Computed values

With rev-vdW-DF2, we obtain for a two-dimensional structure of MoReS4 in Pm, monoclinic (2-layer-thick film) an electronic DOS in a window of about ±0.2 eV centered on the Fermi energy of 0.504 states/eV per atom. Calculations on the (001) surface plane of rock-salt hafnium monocarbide (t_film = 13.8 Å) with DFT (PBEsol) yield an electronic DOS in a window of about ±0.2 eV centered on the Fermi energy of 0.148 states/eV per atom. Calculations on the (11-20) surface plane of KNaGe7 in P3m1, trigonal (t_film = 6.3 Å) with DFT-LDA (remark: doubtful) yield an electronic DOS in a window of about ±0.2 eV centered on the Fermi energy of 0.179 states/eV per atom. Calculations on the (001) surface plane of Ni2Cu3 in C2/m, monoclinic (t_film = 15.9 Å) with PW91 yield an electronic DOS in a window of about ±0.2 eV centered on the Fermi energy of 0.879 states/eV per atom, a spin polarization around the Fermi energy of -32.45 % and a largest local magnetic moment (spin contribution) of 0.324 μB. Calculations on the (100) surface plane of TiMo2RuN2 in Imm2, orthorhombic (t_film = 8.3 Å) with DFT (PBEsol) yield an electronic DOS in a window of about ±0.2 eV centered on the Fermi energy of 0.585 states/eV per atom. With PBE+D3, we obtain for D03 Mg3La an electronic DOS in a window of about ±0.2 eV centered on the Fermi energy of 0.478 states/eV per atom and a mean Fermi velocity ⟨vF⟩ of 5.901 10⁵ m/s. Calculations on a (001) film of In (about 13 Å thick) with DFT (PBEsol) (remark: doubtful) yield an electronic DOS in a window of about ±0.2 eV centered on the Fermi energy of 0.640 states/eV per atom. With r2SCAN meta-GGA, we obtain for the (100) surface plane of yttrium tetraboride in P4/mbm, tetragonal (t_film = 3.5 Å) an electronic DOS in a window of about ±0.2 eV centered on the Fermi energy of 0.272 states/eV per atom.